First-principles data

With RPBE, we obtain for zirconium diboride [P6/mmm] (AlB2-type structure, in tension along [0001], other stresses relaxed) a tensile Cauchy stress σ at a strain of 15% of 39.1 GPa, a tensile Cauchy stress σ at a strain of 17.5% of 42.6 GPa, a tensile Cauchy stress σ at a strain of 20% of 45.6 GPa, a tensile Cauchy stress σ at a strain of 22.5% of 48.0 GPa, a tensile Cauchy stress σ at a strain of 25% of 49.7 GPa and a tensile Cauchy stress σ at a strain of 27.5% of 50.7 GPa.
Calculations on a gallium–zirconium defect pair (Ga_Si–Zr_Si) in α-quartz silicon dioxide (net spin 1 μB at charge 0 and 0 μB at charge -1) with r2SCAN meta-GGA (remark: the pair isn't bound at some charges; such values missed their lab check) yield a ħΩ (charge 0, 0/-1 configuration coordinate) of 21 meV, a reorganisation energy λ for q = -1, starting at the q = 0 equilibrium geometry of 1.40 eV, a dimensionless Huang–Rhys coupling constant S for the defect relaxing in charge state -1 from its charge 0 geometry of 47, a ħΩ (charge -1, 0/-1 configuration coordinate) of 24 meV and a PL band width W(0 K) for electron capture by the 0 state of 0.65 eV.
Calculations on the nearest metal to an H on metal at an O vacancy holding two H (charge +2) in amorphous InGaO_x (In/Ga = 3/1) with HSE06 ΔSCF on r2SCAN geometries (remark: not checked against measurements; a learned potential made the glass; without the cell's charged background, about 0.2 eV higher per unit of positive charge; some sites include a lasting rearrangement of the glass) yield a mean Ga 2p core-level binding-energy shift over 5 Ga sites (relative to the Ga mean in the defect-free film) of 0.17 eV, a minimum Ga 2p core-level binding-energy shift over 5 Ga sites (relative to the Ga mean in the defect-free film) of -0.21 eV and a Ga 2p core-level shift (CLS) from the mean Ga 2p BE of the defect-free film, maximum across the 5 sites that are Ga of 0.54 eV.
Calculations on the band of the bend of OH bonded to two Zn (the lower in wavenumber of 2 such; one mode per cell) at the reacting site after the step O-H* + O-AlMe2* → (O)2AlMe* + CH4 (earlier: AlMe3 monomer binds at O-H and loses Me as CH4) on amorphous InGaZnO₄ with 6.9 OH/nm² (1.2 nm² cell) with DFT (PBEsol) (remark: such values missed their lab check in r2SCAN+rVV10; one small patch, and a learned potential made the glass; another conformer than in r2SCAN+rVV10; the product may have lower forms) yield a harmonic vibrational frequency of 704 1/cm.
With binary-encounter-Bethe (BEB) theory on G0W0 levels//ωB97X-D3(BJ), we obtain for gaseous TeS (name: tellurium monosulfide) (remark: not checked against measurements) an electron-impact ionisation rate coefficient for Maxwellian electrons at kT = 2 eV of 6.3e-16 m³/s, an electron-impact ionisation rate coefficient for Maxwellian electrons at kT = 3 eV of 4.1e-15 m³/s, an electron-impact ionisation rate coefficient for Maxwellian electrons at kT = 5 eV of 2.2e-14 m³/s and an electron-impact ionisation rate coefficient for Maxwellian electrons at kT = 10 eV of 8.9e-14 m³/s.
Calculations on a Zn atom (bonded to 4 O; 2.38 Å from the defect) at interstitial H (charge +1; as a hydroxyl; nearest metals Zn at 2.3 Å, Zn at 2.4 Å, Zn at 2.6 Å, Zn at 2.6 Å and Zn at 2.6 Å) in amorphous InZnO_x (In/Zn = 1/2) with r2SCAN meta-GGA (remark: not checked against measurements; a learned potential made the glass; without the cell's charged background, about 0.2 eV higher per unit of positive charge; with the core hole its sign may differ) yield an initial-state contribution to the Zn 1s binding energy shift from the average over Zn atoms in the defect-free film of 0.17 eV and an initial-state Zn 1s core-level binding energy shift relative to the same atom in the defect-free structure of 0.35 eV.
Calculations on one Ar atom in WO₃ in the amorphous state with transition-state theory on r2SCAN on r2SCAN+rVV10 geometries (remark: not checked against measurements; a learned potential made the glass; its cells are open ones, with large voids; may hold only below about 10^5 Pa; uncertain by an order of magnitude or more; a real film may be far more permeable; in some cells one of the path's saddles is unconfirmed, so the barrier may be too low, or a lower path may be missing, or the top is approximate, as no saddle converged) yield a common logarithm of the infinite-dilution permeability in mol m⁻¹ s⁻¹ Pa⁻¹ at T = 25 °C (median of 3 supercells) of -14.2.
With r2SCAN ΔSCF on r2SCAN+rVV10 geometries, we obtain for a Mg atom (bonded to 2 C, and to 3 O of the surface) of intact adsorbed Mg(EtCp)2 on hydroxylated α-Al2O3(0001), with 15.3 bridging OH per nm² (coverage 0.73 per nm²) (remark: not checked against measurements; partly dissociated, with a bond stretched by over 18%) a core-level Mg 2p3/2 binding-energy shift (relative to Mg bonded to 10 C in gaseous Mg(EtCp)2) of -2.55 eV, an initial-state part of the Mg 2p3/2 shift (relative to Mg bonded to 10 C in gaseous Mg(EtCp)2) of -1.63 eV and a final-state (screening) part of the Mg 2p3/2 shift (relative to Mg bonded to 10 C in gaseous Mg(EtCp)2) of -0.92 eV.
Calculations on a 2-atom Pt cluster on bare rutile TiO2(110) (lowest heaped or upright form) with r2SCAN+rVV10 (remark: the heaped form may be barely stable, or a saddle; depends on the slab's thickness) yield a shortest Pt-Pt distance in the cluster of 2.37 Å, a closest contact with a surface O atom of 2.15 Å, a Σq_Bader over the cluster atoms of 0.08 e, a ms of the cluster (Hirshfeld, net) of 1.9 μB and a cluster–substrate binding energy excluding the relaxation of the detached cluster (positive = bound) of 1.82 eV.
Calculations on an O atom (of a hydroxyl; neighbours Ga at 1.89 Å (which has 4 O), In at 2.22 Å (6 O); H at 0.966 Å; 0.97 Å from the defect) at interstitial H (charge +1; as a hydroxyl; nearest metals Ga at 2.5 Å, In at 2.7 Å, In at 3.0 Å, In at 3.3 Å and Zn at 3.5 Å) in amorphous phase of In-Ga-Zn-O with 2:1:1 cation stoichiometry (1 eV broadening, energy scale calibrated to ZnO's measured peak) with r2SCAN with a full core hole (remark: not checked against measurements; a learned potential made the glass) yield an absolute height of the 1st of 2 peaks in the oxygen K-edge absorption spectrum of 1.91 Mb and an O K-edge XANES peak height (absolute cross section, 2nd of 2 peaks) of 0.73 Mb.
Calculations on a 5-atom In cluster on W(110), with half a layer of O in threefold hollows (2×1) (unreacted with the surface) with DFT (PBEsol) (remark: the same calculation in r2SCAN+rVV10 missed its lab check; a larger cell may hold a lower, longer shape; the flat form isn't level) yield a total energy difference, heaped or upright configuration minus flat-lying configuration of 0.37 eV.
With RPBE on r2SCAN geometries, we obtain for La migration by the vacancy mechanism in TiN [Fm-3m] (on Ti's site, paired with a vacancy of Ti) (remark: the same calculation in r2SCAN missed its lab check) an activation energy for diffusion with a frozen-in vacancy concentration of 2.92 eV.